compound & symmetry & method & incompressibility [GPa] \\
\hline
Pt$_7$Ge & Fm$\bar{3}$m & r²SCAN & 250 \\